First-principles data

| Formula | Case | Method | DOS within ~0.4 eV of EF [states/eV per atom] | Total spin moment per cell [μ_B] | Highest spin moment of any atom [μ_B] | Maximum magnitude of the site-projected orbital moment [μ_B] |
|---|---|---|---|---|---|---|
| calcite-type BO3Ti | Ti-site Mn, 1 in 8 | PBEsol+SOC | 0.442 | 11 | 4.420 | 0.050 |